DFT results

We ran r2SCAN meta-GGA on an In atom (bonded to 5 O; 3.61 Å from the defect) at interstitial H (charge -1; as H on metal; nearest metals In at 1.8 Å, Ga at 2.8 Å, In at 3.1 Å, In at 3.1 Å and Zn at 3.2 Å) in amorphous InGaZnO4 of low density (4.75 g/cm³) (remark: not checked against measurements; a learned potential made the glass; usually not the lowest form at this charge; without the cell's charged background, about 0.2 eV higher per unit of positive charge; with the core hole its sign may differ) and found that its initial-state In 1s core-level binding energy shift relative to the In average in the defect-free film is 0.44 eV and its initial-state In 1s core-level binding energy shift relative to the same atom in the defect-free structure is -0.06 eV.